Simulation summary

Calculations on MgSc2Se (R-3m) with DFT (r2SCAN) yield a resistivity–mean free path product in the basal plane of 16.98 10⁻¹⁶ Ω m² and a (ρλ)_c of 15.87 10⁻¹⁶ Ω m².

Calculations on TaAu3 (P4/mmm) with DFT-PBEsol yield a resistivity–mean free path product in the basal plane of 7.354 10⁻¹⁶ Ω m² and a (ρλ)_c of 13.46 10⁻¹⁶ Ω m².

Calculations on YCu2P2 (P-3m1) with DFT-PBEsol yield a resistivity–mean free path product in the basal plane of 12.34 10⁻¹⁶ Ω m², a (ρλ)_c of 11.69 10⁻¹⁶ Ω m², a Voigt-Reuss-Hill Poisson ratio ν_VRH of 0.324, a longitudinal wave speed cL in a polycrystal of 5.633 km/s, an isotropic aggregate VS of 2.877 km/s and a Debye temperature (elastic) of 378.2 K.

Calculations on LaRuSn3 (I4mm) with DFT-PBEsol yield a resistivity–mean free path product in the basal plane of 28.72 10⁻¹⁶ Ω m², a (ρλ)_c of 15.14 10⁻¹⁶ Ω m², a Voigt-Reuss-Hill Poisson ratio ν_VRH of 0.340, a longitudinal wave speed cL in a polycrystal of 3.982 km/s, an isotropic aggregate VS of 1.960 km/s and a Debye temperature (elastic) of 225.6 K.

With DFT (r2SCAN), we obtain for Ba2SrZn (P4mm) a resistivity–mean free path product in the basal plane of 21.93 10⁻¹⁶ Ω m² and a (ρλ)_c of 18.45 10⁻¹⁶ Ω m².

With DFT-PBEsol, we obtain for TaRuAl (I4mm) (on the lattice of MoRuAl) a resistivity–mean free path product in the basal plane of 11.12 10⁻¹⁶ Ω m² and a (ρλ)_c of 13.86 10⁻¹⁶ Ω m².

Calculations on BaAuIn (P-6m2) (on the lattice of BaPdIn) with DFT (r2SCAN) yield a resistivity–mean free path product in the basal plane of 17.27 10⁻¹⁶ Ω m² and a (ρλ)_c of 13.00 10⁻¹⁶ Ω m².

With DFT-PBEsol, we obtain for BaAgGaSn2 (I4mm) a resistivity–mean free path product in the basal plane of 13.86 10⁻¹⁶ Ω m², a (ρλ)_c of 29.41 10⁻¹⁶ Ω m², a Voigt-Reuss-Hill Poisson ratio ν_VRH of 0.316, a longitudinal wave speed cL in a polycrystal of 3.476 km/s, an isotropic aggregate VS of 1.802 km/s and a Debye temperature (elastic) of 203.4 K.